Calculated properties

compound	symmetry	method	result
Ag2CdGeTe4	#82	the study of doping limits (r²SCAN, against HSE06's band edges)	p-type doping limit above the VBM 0.03 eV; depth of the n-type pinning level below the bottom of the conduction band 0.21 eV
Sn2Sb2Te4S	#164	r²SCAN+rVV10	crystal density 6.17 g/cc; E_hull (compound itself excluded from the hull) 29 meV per atom; energy of cohesion 3.07 eV atom⁻¹